Calculated properties

## ScPtNi2 (P4/mmm), at 10 GPa
SCAN results
density of states within about 0.2 eV of the Fermi level: 0.525 states/eV per atom
mean Fermi velocity: 3.197 10⁵ m/s
spin polarisation near the Fermi level: -66.96 %
largest spin moment on one atom: 0.408 μB

## ZnPd₂Cu (Fm3̄m), on the lattice of MgPd2Cu
PBEsol results
density of states within about 0.2 eV of the Fermi level: 0.184 states/eV per atom
mean Fermi velocity: 9.138 10⁵ m/s

## MgRuAl (Pmmm)
r2SCAN+SOC results
density of states within about 0.2 eV of the Fermi level: 0.344 states/eV per atom
largest spin moment on one atom: 0.349 μB
largest orbital moment on one atom, in size: 0.023 μB

## CoRh₂Pt (I4̄m2)
LDA results
density of states within about 0.2 eV of the Fermi level: 1.416 states/eV per atom
mean Fermi velocity: 3.263 10⁵ m/s
spin polarisation near the Fermi level: -5.15 %
largest spin moment on one atom: 1.489 μB

## Ta₃Nb₃Pt₂ (R32)
LAK results
remark: doubtful: the average over energy may be far from the value at the Fermi level itself, and can even change the other way
density of states within about 0.2 eV of the Fermi level: 1.012 states/eV per atom

## ScPt₅Al₂ (I4/mmm), on the lattice of YPt5Al2
LDA+U+SOC results
density of states within about 0.2 eV of the Fermi level: 0.225 states/eV per atom

## SrIrFeB₂ (I4̄m2)
AM05 results
density of states within about 0.2 eV of the Fermi level: 0.714 states/eV per atom
spin polarisation near the Fermi level: -40.54 %
largest spin moment on one atom: 0.510 μB

## SrAg₂Au₂ (I4/mmm)
r2SCAN+rVV10 results
density of states within about 0.2 eV of the Fermi level: 0.382 states/eV per atom

## Ca₂BiSb₂ (Immm)
HISS results
density of states within about 0.2 eV of the Fermi level: 0.322 states/eV per atom

## TiRuCuSn (I4̄m2)
OFR2 results
density of states within about 0.2 eV of the Fermi level: 0.973 states/eV per atom
mean Fermi velocity: 1.854 10⁵ m/s

## FeB (P-6m2)
r2SCAN+SOC results
density of states within about 0.2 eV of the Fermi level: 0.409 states/eV per atom

## Ru₃Pt (Pm3̄m), on the lattice of Fe3Pt
r2SCAN+SOC results
density of states within about 0.2 eV of the Fermi level: 0.894 states/eV per atom

## CaY2SnO (P4/mmm)
PBEsol results
density of states within about 0.2 eV of the Fermi level: 0.714 states/eV per atom
shear modulus (Hill average): 42.33 GPa
Young's modulus (Hill average): 108.1 GPa
elastic constant C11: 141.0 GPa
elastic constant C12: 66.91 GPa
elastic constant C13: 47.36 GPa

## Zr₂NbC₂N (P3̄m1)
vdW-DF-cx results
density of states within about 0.2 eV of the Fermi level: 0.249 states/eV per atom

## CoAuIn₃ (P3m1), at 6 GPa
r2SCAN results
density of states within about 0.2 eV of the Fermi level: 0.298 states/eV per atom
Drude plasma energy (mean over directions): 4.382 eV
Drude plasma energy (in the basal plane): 4.823 eV
Drude plasma energy (along c): 3.329 eV
resistivity times mean free path, ρλ (mean over directions): 18.76 10⁻¹⁶ Ω m²
resistivity times mean free path, ρλ (in the basal plane): 15.66 10⁻¹⁶ Ω m²

## Nb₄CN₂ (I4̄m2)
r2SCAN results
density of states within about 0.2 eV of the Fermi level: 0.451 states/eV per atom